DFT results

Within transition-state theory on optB88-vdW//r2SCAN+rVV10, the reaction Hf(OtBu)4 → Hf(OtBu)3* + OtBu* (Hf(OtBu)4 = tetrakis(tert-butoxo)hafnium) at a full inhibitor layer of trimethoxy(propyl)silane (bound by Si(nPr)(OMe)3 → SiC5H13O2* + CH2O* + ½ H2; 2.0 per nm²) on clean (110) facet of W (supercell area 1.48 nm², p_gas = 10 Pa) (remark: not checked against measurements; from a constrained structure, not a true saddle; the final products' energy is unknown; the inhibitors move aside, over an unknown barrier; with estimated vibrations) is found to have a log10 of the net rate per site in s⁻¹, ignoring competing reactions (150 °C) of -46.2, a log10 of the net rate per site in s⁻¹, ignoring competing reactions (250 °C) of -38.7 and a log10 of the net rate per site in s⁻¹, ignoring competing reactions (350 °C) of -33.7.

SiClI* → SiCl* + I* on Ru/Si-terminated RuSi(110) with the CsCl structure was studied in r2SCAN+rVV10//rev-vdW-DF2 (remark: not checked against measurements), where its reaction energy (each species adsorbed separately) equals -0.45 eV.